Calculated properties

| formula | system | theory | remark | segregation energy from its most stable site in bulk Cu (negative if bound) (most stable site) [eV] |
|---|---|---|---|---|
| Mg at the Σ13 (510)[001] symmetric tilt grain boundary in fcc Cu | 1.02 solute atoms per nm² | RPBE | the same calculation in r2SCAN missed its lab check | -0.88 |